HSE06 gives strontium calcium magnesium telluride (SrCaMgTe3) (C2/c) (remark: without LO-TO splitting) a maximum zone-center phonon frequency (no LO-TO splitting) of 221 cm^-1.

PBEsol gives intermetallic MgSc2Sn (P4/mmm) a compression modulus of 68 GPa.

HSE06 gives Sn3Pb3SeS5 (Cm) a frequency of the lowest Γ-point optical mode (negative values denote imaginary frequencies) of 41.24 cm^-1.

r²SCAN predicts that HfAl2Si (I4/mmm) has a heat of formation of -0.4 eV/atom.

PBEsol predicts that intermetallic Zr2VAl3 (R-3m) (+2.4% strain along [0001], no Poisson relaxation) (remark: without LO-TO splitting) has a maximum zone-center phonon frequency (no LO-TO splitting) of 460 cm^-1.

PBEsol predicts that hafnium zinc nitride (Hf2ZnN) (R-3m) has a volume of 15 Å³ per atom.

HSE06 predicts that sodium lead thallium bromide (NaPbTlBr6) (P312) (remark: without LO-TO splitting) has a maximum zone-center phonon frequency (no LO-TO splitting) of 145 cm^-1.

When MoS2 (2H, P63/mmc) is measured, the formation enthalpy is -276.14 kJ/mol, or -0.95401 eV/atom (298 K). RPA@r²SCAN gives 3R-MoS2 (R3m) a heat of formation of -1.0 eV/atom.

r²SCAN predicts that HgLi2SiS3Se (Cm) has a frequency of the lowest Γ-point optical mode (negative values denote imaginary frequencies) of 47.60 cm^-1, a direction-averaged optical dielectric constant of 5.405 and a long-wavelength index of refraction (isotropic average) of 2.325.

PBEsol predicts that Mg2RaTeS2 (Immm) has a compression modulus of 47 GPa.

PBEsol gives Be5MgS4Te2 (P3m1) a heat of formation of -0.8 eV/atom.

r²SCAN0+SOC gives copper mercury gallium sulfide (CuHg2GaS4) (I-42m) a calculated band gap Eg of 2.0 eV.